Calculated properties

compound	space group	system	method	remark	result
Cu2NiSe3	P-6m2	P = 1.5 GPa	r²SCAN	-	DOS near E_F (about ±0.4 eV) 0.571 states/eV per atom; spin polarisation in the vicinity of the Fermi level -38.06 %; max. atomic spin moment m_s 0.790 μB
CoPd2Si6	Immm	constrained to the CoNi2Si6 lattice	LDA (VWN)	-	DOS(E_F) 0.123 states/eV per atom
MoSSe	P-6m2	-	LDA	-	calculated direct gap E_g,dir 0.905 eV
Mg3CuCl8	-	two-dimensional (2D) nanosheet, strained -0.8% along both in-plane axes	PBE	-	magnetic moment per atom 0.1 μB per atom
CuAu-ordered GaInSb2	P-4m2	at 1.5 GPa	r2SCAN+rVV10	-	frequency of the lowest Γ-point optical mode (negative values denote imaginary frequencies) 40.61 cm^-1
GaSbSTe2	R3m	-	PBE+D3(BJ)	-	frequency of the lowest Γ-point optical mode (negative values denote imaginary frequencies) 30.63 cm^-1
BaZn2Ga2	P4/nmm	-	SevenNet-l3i5 (machine-learned potential)	-	formation energy from the elements -0.4 eV per atom
Lu2InGaO6	R3	-	PBEsol	-	calculated direct gap E_g,dir 2.569 eV
Au4N3H3	C2	constrained to the Au4N3F3 lattice	optB88-vdW	-	DOS near E_F (about ±0.2 eV) 0.491 states/eV per atom
Ta2WS6	Cm	-	PBE+D3(BJ)	-	DOS near E_F (about ±0.2 eV) 0.533 states/eV per atom
Hf4PtSi3	Pm	(001) plane strained biaxially by +3%	LDA	-	DOS near E_F (about ±0.2 eV) 0.611 states/eV per atom
ruthenium dioxide	P42/mnm	P = 4.5 GPa	WC	-	DOS near E_F (about ±0.2 eV) 0.571 states/eV per atom
Sc4Te	P-421c	-	PET-OMat-S (machine-learned potential)	-	frequency of the lowest Γ-point optical mode (negative values denote imaginary frequencies) 65.48 cm^-1
ordered Ta0.25Nb0.75P	C2	(001) plane strained biaxially by -1.5%	PET-OMat-S (machine-learned potential)	without LO-TO splitting	highest optical phonon frequency at Γ 413 cm^-1
LuAgPF	R3m	-	PET-MAD-S 1.6+D3(BJ) (machine-learned potential)	-	modulus of rigidity (Hill average) 39.86 GPa; isotropic Young's modulus in the Voigt–Reuss–Hill (VRH) scheme 105.0 GPa; C11 160.1 GPa; C12 90.29 GPa; C13 58.25 GPa; C33 136.5 GPa
orthorhombic perovskite barium metaplumbate	-	-	r2SCAN+D3(BJ)	doubtful: it includes the strain energy of another functional's geometry	formation energy from the elements -2.0 eV per atom